Q: What does ωB97M-V//r2SCAN+rVV10 give for the reaction N-H* + RuCp2 → N-Ru(C5H5)* + CpH (RuCp2 = bis(cyclopentadienyl)ruthenium) at a full inhibitor layer of acetylacetone (enol) (bound by Hacac + NH2* → C5H7O2* + NH3; 3.4 per nm²), less one molecule per cell, on a-Si3N4 surface bearing 4.3 NH2 groups and 4.3 NH groups per nm² (1.16 nm² cell) (remark: not checked against measurements; its edge-sharing tetrahedra may be unusually reactive; one patch of a glass that a learned potential made; the slab has a lower form)?
A: The energy of the transition state with respect to the separated reactants is 3.22 eV, the activation barrier from the adsorbed state is 4.03 eV, the increase in TS energy caused by the inhibitor, relative to the uninhibited surface, each at its best site is 1.10 eV, the ΔE_rxn (separated reactants → adsorbed products) is 2.52 eV and the overall energy change of reaction from isolated reactants to isolated products is 2.68 eV.

Task: estimate the r2SCAN+rVV10 result for the reaction O-H* + HfCp(NMe2)3 → O-Hf(C5H5)(NMe2)2* + HNMe2 (HfCp(NMe2)3 = (cyclopentadienyl)tris(dimethylamido)hafnium) at a full inhibitor layer of butyl(dimethylamino)dimethylsilane (bound by SiMe2(nBu)(NMe2) + H* → SiC6H15* + C2H7N; 2.5 per nm²), less one molecule per cell, on a-HfO2 (6.7 OH/nm²) (1.19 nm² cell) (remark: not checked against measurements; one patch of a glass that a learned potential made).
Answer: energy of the transition state with respect to the separated reactants -0.02 eV, activation barrier from the adsorbed state 0.94 eV, increase in TS energy caused by the inhibitor, relative to the uninhibited surface, each at its best site 1.71 eV, ΔE_rxn (separated reactants → adsorbed products) -0.83 eV and overall energy change of reaction from isolated reactants to isolated products -0.90 eV

Task: estimate the ωB97M-V//r2SCAN+rVV10 result for the reaction O-H* + RuCpEt(CO)2 → O-RuEt(CO)2* + CpH (RuCpEt(CO)2 = dicarbonyl(cyclopentadienyl)(ethyl)ruthenium) on a-SiO2 (4.1 OH/nm²) (1.45 nm² cell) (remark: r2SCAN+rVV10 missed its lab check on barriers; one patch of a glass that a learned potential made; the reference surface relaxed to a lower form; the slab has a lower form).
Answer: energy of the transition state with respect to the separated reactants 0.58 eV

Task: estimate the rev-vdW-DF2//r2SCAN+rVV10 result for the reaction [C4H10O3P]* + HfCp(NMe2)3 → NMe2* + [C4H10O3P]Hf(C5H5)(NMe2)2* (HfCp(NMe2)3 = (cyclopentadienyl)tris(dimethylamido)hafnium) at a full inhibitor layer of butylphosphonic acid (bound by BuPO3H2 → PC4H10O3* + ½ H2; 5.4 per nm²) on Cu(111) (clean surface) (1.48 nm² cell) (remark: not checked against measurements; a higher saddle may lie on the way; a surface atom is drawn up, over an unknown barrier; an inhibitor lifts off the surface, over an unknown barrier; from a constrained structure, not a true saddle; the true top may be higher).
Answer: energy of the transition state with respect to the separated reactants 0.30 eV and activation barrier from the adsorbed state 0.79 eV

Q: What does r2SCAN+rVV10 give for the reaction [C6H3N3]H* + RuO4 → [C6H3N3]ORuO2(OH)* at a full inhibitor layer of benzotriazole (bound by benzotriazole → C6H4N3* + ½ H2; 5.0 per nm²), less one molecule per cell, on bare TiN(100) slab (1.78 nm² cell) (remark: not checked against measurements)?
A: The energy of the transition state with respect to the separated reactants is 0.30 eV and the ΔE_rxn (separated reactants → adsorbed products) is -1.58 eV.

Q: What does r2SCAN+rVV10 give for the reaction Hf(OtBu)4 → Hf(OtBu)3* + OtBu* (Hf(OtBu)4 = tetrakis(tert-butoxo)hafnium) at a full inhibitor layer of 3-hexyne (bound by hexyne → C6H9* + ½ H2; 3.2 per nm²), less one molecule per cell, on Ru(0001) (clean surface) (1.57 nm² cell) (remark: not checked against measurements; from a constrained structure, not a true saddle; the inhibitors move aside, over an unknown barrier)?
A: The energy of the transition state with respect to the separated reactants is 2.29 eV, the activation barrier from the adsorbed state is 3.18 eV and the increase in TS energy caused by the inhibitor, relative to the uninhibited surface, each at its best site is 4.73 eV.

Task: estimate the r2SCAN+rVV10 result for the reaction MoOF4 → MoF4* + O* at a full inhibitor layer of aniline (bound by aniline → C6H6N* + ½ H2; 2.6 per nm²) on bare Mo(110) (1.54 nm² cell) (remark: not checked against measurements; an unconfirmed saddle).
Answer: energy of the transition state with respect to the separated reactants -0.75 eV and increase in TS energy caused by the inhibitor, relative to the uninhibited surface, each at its best site 3.33 eV

Q: What does optB88-vdW//r2SCAN+rVV10 give for the reaction O-H* + MoCl5 → O-MoCl4* + HCl at a full inhibitor layer of butylphosphonic acid (bound by BuPO3H2 + OH* → PC4H10O3* + H2O; 5.4 per nm²), less one molecule per cell, on a-Al2O3 (7.2 OH/nm²) (1.11 nm² cell) (remark: not checked against measurements; from a constrained structure, not a true saddle; one patch of a glass that a learned potential made; the reference layer relaxed to a lower form; the slab has a lower form; the true top may be higher)?
A: The energy of the transition state with respect to the separated reactants is 1.23 eV, the activation barrier from the adsorbed state is 2.74 eV and the increase in TS energy caused by the inhibitor, relative to the uninhibited surface, each at its best site is 2.46 eV.